Simulation summary

Compound, Space group, System, Theory, Remark, Result
cubic SnO2, Pa-3, +0.5% strain applied along the [111] axis, r2SCAN meta-GGA, -, lowest optical-branch frequency at the BZ center (negative for an imaginary mode) 109.3 cm⁻¹
B1 CrC, -, "biaxial ε_∥ = +0.8%, (110) plane", DFT-LDA, -, net spin moment 0.00 μB/atom
TaCu3, P4/mmm, -, PBEsol+SOC, -, density of electronic states g(E) within roughly 0.4 eV on either side of the Fermi level 1.294 states/eV per atom
TiPdNiAu, I-4m2, -, r2SCAN meta-GGA, -, atomic volume 14.4 A^3/atom
Si3C, P3m1, at 15 GPa, CHGNet 0.3.0 (machine-learned potential), doubtful: it relaxed to a cell whose proportions differ from the given one's by over 8%, atomic volume 12.5 A^3/atom
Ag2SiSe3, P21/c, -1.2% strain applied along the [010] axis, PET-OMat-S (machine-learned potential), -, atomic volume 25.1 A^3/atom
Ba2TcH7, Cm, -, DFT (PBEsol), without LO-TO splitting, ω_max(Γ) 1939 cm⁻¹
In2Ga2SbN5, R3m, -, r2SCAN meta-GGA, -, atomic volume 14.3 A^3/atom
L11 PtCu, R-3m, at 3 GPa, rev-vdW-DF2, -, density of electronic states g(E) within roughly 0.2 eV on either side of the Fermi level 0.463 states/eV per atom; ⟨v_F⟩ 6.955 10⁵ m/s
CdRhNiSn, F-43m, -, HSE06 hybrid DFT, -, atomic volume 15.7 A^3/atom
NaCuHgGeSSe3, P1, on the lattice of NaCuHgSnSSe3, DFT (PBEsol), without LO-TO splitting, ω_max(Γ) 319 cm⁻¹
Ta4MoC4, I4/m, -, PET-MAD-S 1.6 (machine-learned potential), without LO-TO splitting, ω_max(Γ) 662 cm⁻¹